- Ta4MoFe3 (Pmmm, no. 47): r²SCAN volume 14.9 Å³ per atom
- Ba2PdAgSb2 (P-6m2, no. 187): r2SCAN+rVV10 interband ε2 (3 eV) 5.9, interband ε2 (5 eV) 6.5
- La8Bi3Te4Se (R-3m, no. 166): r2SCAN+rVV10 mean Bader basin volume (La) 24.9 Å³, mean Bader basin volume (Bi) 45.3 Å³, mean Bader basin volume (Te) 43.5 Å³, mean Bader basin volume (Se) 36.0 Å³
- Sr2RuCu3Ge4 (P-4m2, no. 115): r²SCAN states at the Fermi level 0.44 per eV per atom
- Mg2OS (Pmmn, no. 59): r²SCAN electron density of states mass 0.61 m_e, effective density of conduction states at 300 K 1.2e+19 per cm³, distance to the next conduction band 0.15 eV, hole mass 0.80 m_e, hole density of states mass 3.5 m_e, effective density of valence states at 300 K 1.6e+20 per cm³
- BaMg9Zn2 (I41/amd): r²SCAN interband ε2 (3 eV) 6.2, interband ε2 (5 eV) 1.4
- Ca4PdCu (C2/c, no. 15): r²SCAN reflectance (450 nm) 47 %, reflectance (550 nm) 71 %, reflectance (633 nm) 73 %, reflectance (650 nm) 73 %
- ZnMoTeO6 (P21212, no. 18): r2SCAN+rVV10 mean Bader basin volume (Zn) 9.1 Å³, mean Bader basin volume (Mo) 10.1 Å³, mean Bader basin volume (Te) 15.3 Å³, mean Bader basin volume (O) 13.6 Å³
- Tb16B4Br23 (C2/m, no. 12): r2SCAN+rVV10 (remark: 4f levels left out) net moment without 4f moments 1 μB per formula unit, magnetisation without 4f moments 0.010 T, spin polarisation at Fermi level percent without 4f moments -81
- ZrIr3Si2 (C2/m, no. 12): r²SCAN electrons per atom (filled shells, Zr 4d) 2.9, band centre from the Fermi level (filled shells, Zr 4d) -2.74 eV, electrons per atom (filled shells, Ir 5d) 8.1, band centre from the Fermi level (filled shells, Ir 5d) -3.49 eV, electrons per atom (filled shells, Si 3p) 2.8, band centre from the Fermi level (filled shells, Si 3p) -4.71 eV
- Zr2Ti2In (I4/mmm, no. 139): r²SCAN field gradient Vzz (Zr) -0.83 ×10²¹ V/m², field gradient's asymmetry (Zr) 0.00, quadrupole coupling size (Zr) 3.52 MHz, highest NQR line (Zr) 1.06 MHz, field gradient Vzz (Ti) -0.14 ×10²¹ V/m², field gradient's asymmetry (Ti) 0.00
- Tl2CuAsO4 (P21, no. 4): r²SCAN distance to the next valence band 0.47 eV
- Sr2Al3Ge4 (Cmce, no. 64): r²SCAN states at the Fermi level 0.32 per eV per atom
- NpRu2Si2 (I4/mmm), 99Ru Mössbauer spectrum: r²SCAN isomer shift against Ru metal (Ru) -0.26 mm/s, quadrupole coupling (Ru) 0.31 mm/s, field gradient Vzz (Ru) 4.03 ×10²¹ V/m², field gradient's asymmetry (Ru) 0.03
- Cs3Sm3ZrS8 (R-3m, no. 166): r2SCAN+rVV10 field gradient Vzz (Cs) -15.7 ×10²¹ V/m², field gradient's asymmetry (Cs) 0.33, quadrupole coupling size (Cs) 1.30 MHz, highest NQR line (Cs) 0.276 MHz, field gradient Vzz (Zr) 1.11 ×10²¹ V/m², field gradient's asymmetry (Zr) 0.00
- Nb3WMn4 (Pmmm, no. 47): r²SCAN resistivity times mean free path along worst axis 15.3 ×10⁻¹⁶ Ω m²